Simulation summary

tetragonal Au$_5$Mg$_3$ (P4/mmm) was studied in r2SCAN, where its states at the Fermi level equals 0.28 per eV per atom.
rhombohedral SrGe$_2$As$_2$ (R$\bar{3}$m) was studied in r2SCAN+rVV10, where its states at the Fermi level per eV per atom of its element (Sr 4d) equals 0.004, its states at the Fermi level per eV per atom of its element (Ge 4s) equals 0.008, its states at the Fermi level per eV per atom of its element (Ge 4p) equals 0.008, its states at the Fermi level per eV per atom of its element (As 4s) equals 0.003 and its states at the Fermi level per eV per atom of its element (As 4p) equals 0.015.
Within r2SCAN, hexagonal Ga$_9$Ir$_2$Ba (P6/mmm) is found to have a resistivity times mean free path along worst axis of 39.0 ×10⁻¹⁶ Ω m².
monoclinic GaPt$_6$Sr$_2$Ge (C2/m) was studied in r2SCAN, where its mean Bader charge (Sr) equals 1.48 e, its mean Bader charge (Pt) equals -0.69 e, its mean Bader charge (Ga) equals 0.64 e and its mean Bader charge (Ge) equals 0.55 e.
Within r2SCAN shifted to the HSE06 gap, hexagonal GaFeLa$_3$S$_7$ (P6$_3$) is found to have a refractive index at long wavelengths of 2.37, an electronic permittivity of 5.61, a refractive index at 589 nm of 2.46, a birefringence at long wavelengths of 0.017, a birefringence at 589 nm of 0.021 and a Abbe number of 20.
Within r2SCAN, trigonal PdNi$_2$Sb$_6$ (P$\bar{3}$1m) is found to have a states at the Fermi level per eV per atom of its element (Ni 3d) of 0.31, a states at the Fermi level per eV per atom of its element (Pd 4d) of 0.27, a states at the Fermi level per eV per atom of its element (Sb 5s) of 0.068 and a states at the Fermi level per eV per atom of its element (Sb 5p) of 0.30.
NiAs-type RhBi (P63/mmc) was studied in r2SCAN, where its colour CIELAB (L*) equals 76, its colour CIELAB (a*) equals 4, its colour CIELAB (b*) equals 9 and its colour CIELAB (C*) equals 10.
Within r2SCAN+rVV10, monoclinic PaTlOBr$_4$ (C2/m) is found to have a nearest neighbours (Pa–O) of 2.07 Å, a nearest neighbours (Pa–Br) of 2.76 Å and a nearest neighbours (Tl–Br) of 3.42 Å.
tetragonal Bi$_2$TbO$_4$Br (P4/mmm) was studied in r2SCAN, where its electrons per atom (filled shells, O 2p) equals 5.0, its band centre from the valence band top (filled shells, O 2p) equals -2.38 eV, its electrons per atom (filled shells, Br 4p) equals 5.6 and its band centre from the valence band top (filled shells, Br 4p) equals -1.70 eV.
Within r2SCAN+rVV10, Y8Si3AsTe3 (R-3m) is found to have a volume of 28.2 Å³/atom.
wurtzite CoO (P63mc) was studied in r2SCAN+U, where its distance to the next valence band of its spin equals 0.07 eV.
Ga4SnO7 (Pmn21) was studied in r2SCAN+SOC, where its valence spin splitting equals 0.00 meV, its conduction spin splitting equals 16 meV and its conduction spin splitting coefficient α equals 0.20 eV Å.
triclinic CrLa$_6$Ge$_2$Se$_{14}$ (P1) was studied in r2SCAN+rVV10, where its mean Bader basin volume (La) equals 21.6 Å³, its mean Bader basin volume (Cr) equals 12.8 Å³, its mean Bader basin volume (Ge) equals 14.6 Å³ and its mean Bader basin volume (Se) equals 31.2 Å³.
Within r2SCAN, tetragonal Cd$_{16}$K$_3$ (P4/nnc) is found to have a computed band gap of 0.00 eV.
Within r2SCAN, hexagonal Sn$_2$In$_3$RhSc$_3$ (P$\bar{6}$2m) is found to have an electrons per atom (filled shells, In 5p) of 2.3, a band centre from the Fermi level (filled shells, In 5p) of -3.70 eV, an electrons per atom (filled shells, Sn 5s) of 1.3, a band centre from the Fermi level (filled shells, Sn 5s) of -8.28 eV, an electrons per atom (filled shells, Sn 5p) of 3.2 and a band centre from the Fermi level (filled shells, Sn 5p) of -3.16 eV.
orthorhombic Si$_2$Te (Cmcm) was studied in r2SCAN+rVV10, where its interband ε2 (0.5 eV) equals 0.31, its interband ε2 (0.75 eV) equals 0.83, its interband ε2 (1 eV) equals 0.94, its interband ε2 (1.25 eV) equals 1.6, its interband ε2 (1.5 eV) equals 1.2 and its interband ε2 (2 eV) equals 2.0.
Cs3KAu2As2 (Pm) was studied in r2SCAN+rVV10, where its field gradient Vzz (K) equals -0.42 ×10²¹ V/m², its field gradient's asymmetry (K) equals 0.21, its quadrupole coupling size (K) equals 0.610 MHz and its highest NQR line (K) equals 0.307 MHz.
monoclinic RhN$_3$H$_9$Cl$_3$ (P2$_1$/m) was studied in r2SCAN+rVV10, where its field gradient Vzz (Rh) equals 0.61 ×10²¹ V/m² and its field gradient's asymmetry (Rh) equals 0.71.
Within r2SCAN shifted to the HSE06 gap, scandium tantalum iridium antimonide (ScTaIr2Sb2) (Pmn21) is found to have a computed onset above band gap of 0.84 eV, an onset of direct absorption at 10 per μm of 2.49 eV, a direct absorption at 589 nm of 0.93 per μm and an efficiency of an ideal solar cell 0.5 μm thick by direct absorption of 11.7 %.
Within r2SCAN, monoclinic Ga$_2$La$_2$Si (C2/m) is found to have a states at the Fermi level of 0.60 per eV per atom.
Within r2SCAN, LaNi3Rh2 (Cmmm) is found to have an absorption of a small sphere in water (400 to 700 nm) of 15 μm²/μm³ and an absorption of a small sphere in water (700 to 1350 nm) of 3.5 μm²/μm³.
monoclinic C$_{10}$H$_6$Cd$_2$O$_{10}$ (C2/c) was studied in r2SCAN+rVV10, where its bulk over shear modulus equals 2.05, its longitudinal sound speed equals 4.61 km/s, its transverse sound speed equals 2.51 km/s, its mean sound speed equals 2.80 km/s, its Debye temperature equals 387 K and its minimum lattice thermal conductivity equals 1.2 W/(m K).
orthorhombic Co$_3$Fe$_5$ (Pmmm) was studied in r2SCAN, where its states at the Fermi level per eV per atom of its element (Fe 3d) equals 0.24 and its states at the Fermi level per eV per atom of its element (Co 3d) equals 0.16.
monoclinic Sn$_2$SiS$_4$ (P2$_1$/c) was studied in HSE06, where its computed least direct gap equals 2.70 eV, its computed band gap with spin-orbit coupling equals 2.55 eV and its computed least direct gap with spin-orbit coupling equals 2.67 eV. Experiment gives Sn2SiS4 (P21/c) a band gap of 2.0 eV (monoclinic).
Within r2SCAN, tetragonal Ag$_2$LaAs$_2$ (I4/mmm) is found to have a states at the Fermi level of 0.43 per eV per atom.
BaCu4Ga4 (I4/m) was studied in r2SCAN, where its unscreened plasma energy of free electrons equals 2.87 eV, its least unscreened plasma energy over polarisations equals 2.34 eV, its lowest plasmon equals 11.70 eV, its plasmonic quality −ε1/ε2 at 633 nm equals 0.10, its sunlight absorbed by an opaque piece equals 37 % and its daylight through a 10 nm film equals 16 %.
Within r2SCAN, cubic ZnPt$_2$Zr (Fm$\bar{3}$m) is found to have an interband ε2 (3 eV) of 9.5 and an interband ε2 (5 eV) of 12.
Within r2SCAN, Sc4FeCo3 (I4/mmm) is found to have a log moment slope with log volume of 1.60 and a hydrostatic bulk modulus of 94.5 GPa.
tetragonal RuBaGe$_3$ (I4mm) was studied in r2SCAN, where its absorption of a small sphere in water (400 to 700 nm) equals 20 μm²/μm³ and its absorption of a small sphere in water (700 to 1350 nm) equals 4.4 μm²/μm³.
Sc4Rh3Au (P4/mmm) was studied in r2SCAN, where its shear modulus equals 53.4 GPa, its Young's modulus equals 142 GPa, its Poisson ratio equals 0.33, its density equals 8.24 g/cm³, its hydrostatic bulk modulus equals 139 GPa and its universal anisotropy index equals 0.05.
Sr3PtCu (P21/m) was studied in r2SCAN, where its electrons per atom (filled shells, Pt 5d) equals 9.5, its band centre from the Fermi level (filled shells, Pt 5d) equals -3.00 eV, its electrons per atom (filled shells, Cu 3d) equals 9.9 and its band centre from the Fermi level (filled shells, Cu 3d) equals -2.81 eV.
Within r2SCAN, Sc2Zn5Ga (Cmcm) is found to have a permittivity at 633 nm (ε1) of -6.8 and a permittivity at 633 nm (ε2) of 15.